Computed values

Formula; Space group; System; Functional; Remark; Result
Ti3Cu; Pm-3n; -; PBEsol; -; E_f -0.08 eV atom⁻¹
lead monoselenide; -; 2D sheet; PBE; without LO-TO splitting; ω_max(Γ) 187 cm-1
Ba3HfPb2O9; P4/mmm; -; SevenNet-l3i5 (machine-learned potential); -; atomic volume 15.9 Å^3/atom
GeSSe; -; 2D sheet; HSE06; doubtful; valence band maximum below the vacuum level 6.19 eV
LiTl₂InF₆; Fm3̄m, #225; -; PBE0@PBE; -; theoretical band gap 6.02 eV
Pb₂GaSbO₆; P4/mmm, #123; -; HSE06@PBE; -; theoretical direct gap Eg,dir 1.718 eV
cubic Rb₂KFeF₆; -; at the lattice parameters of Rb₂KScF₆; PBEsol; -; "mean NN distance 2.259 Å; average distance from the Fe site to its 6 nearest neighbors 1.950 Å"
L12 ZrIr₃; Pm3̄m, #221; biaxially strained by +1% in the (001) plane; MACE-MPA-0 (machine-learned potential); without LO-TO splitting; ω_max(Γ) 187 cm-1
Na₃F₂Cl; C2/m, #12; -; PET-MAD-S 1.6 (machine-learned potential); -; "modulus of rigidity (Hill average) 16.78 GPa; E_Hill 43.80 GPa; highest Γ-point phonon frequency of the simulation cell 284.8 cm-1; ΔE relative to the Immm configuration -8.580 meV per atom; νH 0.305; isotropic aggregate VP 4.838 km s⁻¹"
Tl₄AgInH₈; Cmmm, #65; -; PBE; -; "unit cell dimension a 7.283 Å; cell length b 7.945 Å; unit-cell parameter c 9.291 Å; density 6.476 g/cm3; mean NN distance 2.066 Å"
PtCuGa₂; P4/mmm, #123; -; PBEsol; -; "density 11.65 g/cm3; mean NN distance 2.649 Å; unit cell dimension a 3.227 Å; average distance from the Cu site to its 8 nearest neighbors 2.640 Å"
Ge₆SSe₃Te₂; C2/m, #12; at 3 GPa; HSE06; -; theoretical direct gap Eg,dir 0.177 eV
WTiSi₂; Imm2, #44; -0.5% uniaxial deformation along [001]; PBEsol; -; atomic volume 14.4 Å^3/atom
WO3; Pm-3m; -3% biaxial strain in the (110) plane, other dimensions held; PBE; -; "mean NN distance 1.874 Å; min. W–1NN distance 1.860 Å; longest W–neighbour distance in the first coordination sphere 1.889 Å"
double perovskite Cs₂AgAsBr₆; -; -; PBE; -; theoretical direct gap Eg,dir 1.821 eV
Cd₅ZnTe₆; C2/m, #12; -; r²SCAN; -; atomic volume 28.6 Å^3/atom
ordered AlP₀.₅Sb₀.₅; R3m, #160; (112̄0)-plane biaxial strain: -2.4%, cell clamped out of plane; PBEsol; -; wavenumber of the lowest-lying optical phonon at the Brillouin zone centre (negative if imaginary) 57.83 cm-1
B₃PAsSb; P3m1, #156; -; PBE; -; theoretical band gap 0.55 eV
Mn₂PbNb₂O₉; Cmc2₁, #36; -; r²SCAN; -; net magnetization 0.57 Bohr magnetons per atom
Sr₂RuO₂S₂; I4/mmm, #139; -; MACE-MPA-0 (machine-learned potential); without LO-TO splitting; ω_max(Γ) 347 cm-1
V₂MoReSeS₇; -; 2D sheet, at the lattice parameters of W₂MoReSeS₇; r²SCAN; doubtful; valence band maximum below the vacuum level 5.76 eV
TaPbS₂; P6₃/mmc, #194; -; r²SCAN; -; bulk modulus B0 78 GPa
Nb₄C₂PS; P6̄m2, #187; -; PW91; -; D(E) averaged from about 0.2 eV below to about 0.2 eV above EF 0.428 states/eV per atom
ZrMn₆Al₃As₃; P6̄m2, #187; biaxially strained by +3% in the (0001) plane; PBE; -; net magnetization 0.94 Bohr magnetons per atom